Simulation summary

NH2/NH-terminated β-Si3N4(0001) (6.0 NH2 nm⁻², 6.0 NH nm⁻²), band of the skeletal bend at N bonded to two C and Hf (mixed with the skeletal bend at Hf bonded to five N; 3 modes per cell) at the reacting site after the step N-H* + Hf(NEtMe)4 → N-Hf(NEtMe)3* + HNEtMe, computational cell 1.5 nm² in area
functional: GGA-PBEsol
remark: not checked against measurements; the product may have lower forms
infrared band strength per cell for out-of-plane polarisation: 4.7 km/mol

hexagonal gallium(III) nitride, silicon-on-gallium substitution next to a manganese-on-gallium substitution, charge +1, Cs symmetry, local vibrational mode: the 4th highest of 8, mainly a stretch of N-Si
functional: r²SCAN
remark: may lie within the host's longitudinal optical band
²⁸Si→³⁰Si isotope shift of the harmonic frequency for the defect's Si atom: -4.0 cm-1
Δω_harm (¹⁴N → ¹⁵N at an N site 1.79 Å from the defect Si): -14.2 cm-1

(100) surface of HfF4 with one extra HfF4 unit, reaction Hf(NMe2)2* + 2 F* → HfF2(NMe2)2(g) at the added Hf atom (originally bonded to 6 F), periodic surface cell, 1.52 nm² in area
functional: ωB97M-V//r2SCAN+rVV10
remark: not checked against measurements
desorption energy of the volatile etch product: 2.56 eV

Si(111), with one OH on each top Si atom, etch step (*Si)3Si(OH) + HBr(g) → (*Si)3SiBr + H2O(g) (HBr replacing OH), 1.15 nm² cell
functional: RPBE//r2SCAN+rVV10
remark: r2SCAN+rVV10 missed its lab check on barriers; a higher saddle may lie on the way; the saddle covers only a later part of the step
intrinsic activation barrier (referenced to the adsorbed reactants): 0.80 eV

polar o-Hf0.5Zr0.5O2 co-doped on the cation sublattice with Ca (3.12%) and W (3.12%), zero stress, single Hf15Zr15CaWO64 SQS, single domain, axis 1 ∥ long axis, axis 3 ∥ P (fluorite reference)
functional: GGA-PBEsol
remark: not checked against measurements
stiffness coefficient C44: 83 GPa
stiffness coefficient C55: 83 GPa
stiffness coefficient C66: 121 GPa

otherwise H-passivated Ge(001)-2×1 surface, reaction GeH2* → Ge* + H2(g) (elimination from an adsorbed fragment; the group's H leaves with one of its own H atoms) bridging neighbouring atoms of two dimers in one row (Ge and Ge), slab model with a 2.56 nm² lateral cell
functional: RPBE//r2SCAN+rVV10
remark: not checked against measurements
ΔE_rxn (separated products): 0.28 eV
reaction energy to the adsorbed products, before desorption: 0.28 eV
desorption energy E_des (gaseous product): 0.00 eV

gas-phase protolysis TiCpCl3 + HCOOH → Ti(HCOO)Cl3 + CpH
functional: ωB97M-V//ωB97X-D3(BJ)
remark: this method missed its lab check on transition metals' reaction enthalpies
enthalpy of reaction at 298 K: 52.1 kJ mol⁻¹
Gibbs free energy of reaction at 100 °C and 1 bar: 51.4 kJ mol⁻¹
Gibbs free energy of reaction at 200 °C and 1 bar: 51.4 kJ mol⁻¹
Gibbs free energy of reaction at 300 °C and 1 bar: 51.5 kJ mol⁻¹
Gibbs free energy of reaction at 400 °C and 1 bar: 51.5 kJ mol⁻¹

monoclinic HfO2 (P21/c), Nb on Hf's site next to a vacancy of Hf, in its lowest form at each charge
functional: r²SCAN
remark: not checked against measurements
lowest diagonal component of the elastic dipole tensor in its principal axes, for charge state -3 and a Fermi level at the valence band edge (positive if it swells the crystal): -0.2 eV
middle eigenvalue of the elastic dipole tensor, charge state -3, EF at the valence band maximum (positive for lattice expansion): 0.8 eV
P1 in the -3 charge state for EF = Ev (elastic dipole principal values ordered P1 ≥ P2 ≥ P3, positive for dilatation of the crystal): 14.7 eV

amorphous In-Zn oxide (In:Zn = 5:1), 12 Zn atoms, defect-free, quenched sample 3
functional: r²SCAN
remark: such values missed their lab check; a learned potential made the glass
⁶⁷Zn C_Q magnitude averaged over all sites: 18.2 MHz
site-averaged magnitude of the ⁶⁷Zn NMR quadrupolar coupling C_Q (8 sites with 4 O in the first coordination shell): 19.9 MHz
site-averaged magnitude of the ⁶⁷Zn NMR quadrupolar coupling C_Q (4 sites with 5 O in the first coordination shell): 14.8 MHz

gaseous CrO2Cl, name: chlorodioxochromium
functional: B2GP-PLYP-D3(BJ)//ωB97X-D3(BJ)
remark: not checked against measurements; the double hybrid and the other functionals disagree; spin-contaminated; this method's vertical and adiabatic electronic energies are in an impossible order, so at least one is poor
adiabatic EA: 4.98 eV

intermediate of the gas-phase silylation Pt(CH3)2(cod) + SiHCl3 → Pt(SiCl3)(CH3)(cod) + CH4, singlet, whose only reacting bonds are the old Pt-C and the new Pt-Si; cod: 1,5-cyclooctadiene
functional: PBE0-D3(BJ)//ωB97X-D3(BJ)
remark: not checked against measurements
H_rel (298 K, separated reactants as zero): -21.7 kJ mol⁻¹

amorphous multicomponent oxide with In, Ga and Zn cations in a mole ratio of 3:2:1, O atom (bonded to 2 In and 1 Ga; 3.00 Å from the defect) at an O vacancy (charge +2; the missing O was bonded to 1 In, 1 Ga and 1 Zn; nearest metals Ga at 2.1 Å, Zn at 2.1 Å, In at 2.2 Å, Ga at 3.1 Å and Ga at 3.3 Å)
functional: r²SCAN
remark: not checked against measurements; a learned potential made the glass; without the cell's charged background, about 0.2 eV higher per unit of positive charge; with the core hole its sign may differ
initial-state O 1s core-level shift (CLS) from the mean O binding energy in the defect-free film: 0.30 eV
O 1s binding energy shift without final-state effects, relative to the same atom in the absence of the defect: 0.33 eV